{"compound": "Ta14NbV", "space_group": "Cmmm, No. 65", "method": "r2SCAN", "orbital-resolved DOS at EF for Ta 5d (eV⁻¹ per Ta atom)": 0.98, "orbital-resolved DOS at EF for Nb 4d (eV⁻¹ per Nb atom)": 0.92, "orbital-resolved DOS at EF for V 3d (eV⁻¹ per V atom)": 1.06}